monoclinic HfO2(-111) hydroxylated to 2.3 OH/nm² at terminal sites and 2.3 OH/nm² at bridging sites, inhibitor layer of butanethiol (bound by BuSH + OH* → C4H9S* + H2O), 1.31 nm² cell
functional: HSE06-D3(BJ)//r²SCAN+rVV10
remark: r2SCAN+rVV10 missed its lab check on layers' densities and losses; the full layer is unfavourable at 200 °C and 100 Pa
saturation coverage, until sites run out or further molecules gain over 0.7 eV less than the first: 3.8 molecules per nm²